1. fluorinated monoclinic HfO2(-111), with 18.3 F per nm², reaction Hf* + 4 F* + CH3COOH(g) → Hf vacancy + HfF3(CH3COO)(g) + HF(g) at a top Hf atom (originally bonded to 6 F; already out on the surface, 6.3 Å from its lattice site), in a rebuilt form of the surface, 1.31 nm² cell: HSE06-D3(BJ)//r2SCAN+rVV10 (remark: r2SCAN+rVV10 missed its lab check on which materials etch; the surface has many rebuilt forms, and lower ones may exist; the surface is metastable, as it has a lower form) overall reaction energy per atom removed 2.53 eV
2. gaseous [AlF3]2, name: aluminium trifluoride dimer: binary-encounter-Bethe (BEB) theory on G0W0 levels//ωB97X-D3(BJ) (remark: not checked against measurements) electron energy at the peak of the ionization cross section 114 eV
3. W(s) (Im-3m), etch reaction W(s) + CO(g) → W(CO)(g): rev-vdW-DF2//r2SCAN+rVV10 (remark: not checked against measurements) overall reaction energy per atom removed 7.10 eV
4. single interstitial Ge atom in a-Zr₂Al₂O₇, Fermi level at mid-gap: r2SCAN+rVV10 on r2SCAN geometries (remark: not checked against measurements; a learned potential made the glass) most stable charge state 2 e
5. C₂H₆ on an otherwise clean Pd(111) surface, coverage 0.95 per nm², intact: r2SCAN+rVV10 (remark: this method missed its lab check) adsorption energy (negative if bound) -0.43 eV
6. N₂O* dissociation to NO* and N* on the Mo(110) surface with 2.3 preadsorbed EtCp ligands per nm², 1.75 nm² cell: rev-vdW-DF2 (remark: not checked against measurements; an adsorbed state may be short-lived; it may split as it lands) reaction energy (each species adsorbed separately) -1.68 eV
7. gas-phase oxidative addition of CH₃OH to Co(CO)₃ to form CoH(CH₃O)(CO)₃: ωB97X-D3(BJ) (remark: the path may end in a higher isomer of the product) Hirshfeld charge on the Co in the product 0.06 e
8. amorphous Ga-Zn-O with Ga:Zn = 2:1, Ga atom (bonded to 4 O at 1.82 to 1.86 Å) (the 3rd highest in coupling of 4 such), defect-free, quenched sample 8: r2SCAN meta-GGA (remark: such values missed their lab check; a learned potential made the glass; the sign means little, as η is near 1) quadrupole coupling C_Q of ⁷¹Ga -11.1 MHz, field-gradient asymmetry η 0.97
9. pristine (100) facet of Cu, ordered monolayer of the alcohol C18H38O (R-OH → RO* + ½ H2, R = octadecyl), 3.94 molecules per nm², 1 per cell: rev-vdW-DF2 (remark: this kind of calculation missed its lab check; such tilts were far too large) tilt of the tails from the surface normal 47 degrees
10. Ag (Fm-3m), Mn on Ag's site next to a vacancy of Ag, in the lowest form on its migration path: r2SCAN meta-GGA (remark: a rival form or path lies close; the same calculation in PBEsol missed its lab check) relaxation volume -6.8 Å³
11. bare MgO (100) substrate, Cl atom (in Cl3Ti; bonded to Ti, and to Mg of the surface) of the adsorbed product of the step TiCl4 → TiCl3* + Cl*, coverage 0.71 per nm²: r2SCAN+rVV10 (remark: the product may have lower forms) bond length Cl-Ti 2.41 Å, bond length Cl-Mg (to the surface) 2.60 Å, height above the adsorbate-free surface's top heavy atom 2.6 Å
12. Al(CH₃CH(CH₂)CH₃)2 on Al-terminated Ni₂Al₃(10-11): rev-vdW-DF2 shortest bond from adsorbate Al to surface Al 2.65 Å, shortest bond from adsorbate C to surface Al 2.28 Å, longest Al-C bond length within the adsorbate 2.17 Å, longest C-C bond length within the adsorbate 1.54 Å